Computed values

| formula | space group | system | theory | remark | result |
|---|---|---|---|---|---|
| La2MnPt9 | P4/mmm | neutral Mn-on-Pt antisite (site 1 of 4), 24-atom cell, from the pure elements | r²SCAN | doubtful: it includes the strain energy of another functional's geometry | formation energy -1.08 eV |
| RbBeCl3 | Cmc2_1 | (010) facet, 6.9 Å film | GGA-PBEsol | - | electron affinity 1.39 eV |
| Zr6B3N2 | C2/m | - | HSE | doubtful: it includes the strain energy of another functional's geometry | formation energy -1.06 eV per atom |
| Ta2NbWC4 | R3m | (11-20) facet, 6.2 Å film | r²SCAN | - | density of states within about 0.2 eV of the Fermi level 0.403 states/eV per atom |
| Na2LiScCl6 | R3 | substitutional cadmium impurity at the sodium site (site 2 of 2), 1 in 6 | r2SCAN+rVV10 | - | substitution energy 3.41 eV |
| AgIn3As2S2 | P-4m2 | - | BLYP | - | calculated gap between filled and empty levels 0.000 eV |
| 1T-PtS2 | - | substitutional lithium impurity at the platinum site, 1 in 9 | HSE06+D3(BJ) | - | calculated gap between filled and empty levels 0.000 eV |
| Hf2Ru | P4/mmm | (110) facet, 6.8 Å film | r²SCAN | - | surface energy 2.09 J/m² |
| SrSc2O4 | Cmcm | - | HSE | - | lattice constant a 3.176 Å; lattice constant b 10.44 Å; lattice constant c 10.58 Å |
| PtAg3 | R-3m | - | GGA-PBEsol | - | density of states within about 0.2 eV of the Fermi level 0.331 states/eV per atom; mean Fermi velocity 9.719 10⁵ m/s; shear modulus (Hill average) 49.90 GPa; Young's modulus (Hill average) 135.3 GPa; elastic constant C11 262.4 GPa; elastic constant C12 121.8 GPa |
| As2Se3 | - | Br substituting for Se (3-fold site) in a sheet, 1 in 27 | GGA-PBEsol | doubtful | substitution energy -0.07 eV |
| WPt3Ni | C2/c | (010) facet, 13.7 Å film | GGA-PBEsol | - | density of states within about 0.2 eV of the Fermi level 0.901 states/eV per atom |